Simulation summary

At the the study of a defect in HSE06 (with r2SCAN+rVV10's lattice and size correction) level, Mo on Al's site in ZnAlSbTe (R3m) shows a donor ionisation energy E_C − E_D calculated with HSE06 of 1.34 eV, a defect acceptor ionization energy E_A − E_V calculated with HSE06 of 1.71 eV and a deepest defect level from the nearest band edge (HSE06) of 0.71 eV.
According to the study of a defect in HSE06 (with r2SCAN's lattice and size correction), Ge on the Mg site (Ge(Mg)) in ZnMg₃O₄ (Pm3̄m) has a donor ionisation energy E_C − E_D calculated with HSE06 of 1.16 eV and a deepest defect level from the nearest band edge (HSE06) of 1.16 eV.
At the the study of a defect in HSE06 (with r2SCAN's lattice and size correction) level, F on O's site in La4Ga2O9 (P21/c) shows a donor ionisation energy E_C − E_D calculated with HSE06 of 1.41 eV, a defect acceptor ionization energy E_A − E_V calculated with HSE06 of 3.97 eV and a deepest defect level from the nearest band edge (HSE06) of 1.41 eV.
According to the study of a defect in HSE06 (with r2SCAN's lattice and size correction), an As-on-Si antisite defect (As(Si)) in chalcopyrite MgSiAs₂ has a donor ionisation energy E_C − E_D calculated with HSE06 of 0.49 eV, a defect acceptor ionization energy E_A − E_V calculated with HSE06 of 1.74 eV and a deepest defect level from the nearest band edge (HSE06) of 0.49 eV.
According to the study of a defect in HSE06 (with r2SCAN+rVV10's lattice and size correction), Cl on the S site (Cl(S)) in Bi₂Se₂S (Pnma) has a donor ionisation energy E_C − E_D calculated with HSE06 of 0.03 eV, a defect acceptor ionization energy E_A − E_V calculated with HSE06 of 1.56 eV and a deepest defect level from the nearest band edge (HSE06) of 0.03 eV.
According to the study of a defect in HSE06 (on r2SCAN's structures), Sb on the Hf site (Sb(Hf)) in Zr₃HfO₈ (P1) has a donor ionisation energy E_C − E_D calculated with HSE06 of 2.34 eV, a defect acceptor ionization energy E_A − E_V calculated with HSE06 of 3.20 eV and a deepest defect level from the nearest band edge (HSE06) of 2.34 eV.
According to the study of a defect in HSE06 (with r2SCAN's lattice and size correction), W on the Ta site (W(Ta)) in Ta₂BaO₆ (P3̄1m) has a donor ionisation energy E_C − E_D calculated with HSE06 of 2.25 eV, a defect acceptor ionization energy E_A − E_V calculated with HSE06 of 4.51 eV and a deepest defect level from the nearest band edge (HSE06) of 2.25 eV.
According to the study of a defect in HSE06 (with r2SCAN's lattice and size correction), Ti on In's site in In2S3 (I41/amd) has a donor ionisation energy E_C − E_D calculated with HSE06 of 0.82 eV and a deepest defect level from the nearest band edge (HSE06) of 0.82 eV.
At the the study of a defect in HSE06 (with r2SCAN's lattice and size correction) level, F on the O site (F(O)) in bixbyite Sc₂O₃ shows a donor ionisation energy E_C − E_D calculated with HSE06 of 0.34 eV, a defect acceptor ionization energy E_A − E_V calculated with HSE06 of 5.58 eV and a deepest defect level from the nearest band edge (HSE06) of 0.34 eV.
According to the study of a defect in HSE06 (with r2SCAN+rVV10's lattice and size correction), Al on the Ge site (Al(Ge)) in Bi₂GeTe₄ (R3̄m) has a donor ionisation energy E_C − E_D calculated with HSE06 of 0.19 eV, a defect acceptor ionization energy E_A − E_V calculated with HSE06 of 0.80 eV and a deepest defect level from the nearest band edge (HSE06) of 0.19 eV.
According to the study of a defect in HSE06 (in r2SCAN's lattice), Cr on the In site (Cr(In)) in InSbSe₃ (Pnma) has a donor ionisation energy E_C − E_D calculated with HSE06 of 1.64 eV and a deepest defect level from the nearest band edge (HSE06) of 0.08 eV.
At the the study of a defect in HSE06 (with r2SCAN's lattice and size correction) level, Ir on In's site in bixbyite In2O3 (Ia-3) shows a donor ionisation energy E_C − E_D calculated with HSE06 of 0.57 eV and a deepest defect level from the nearest band edge (HSE06) of 0.90 eV.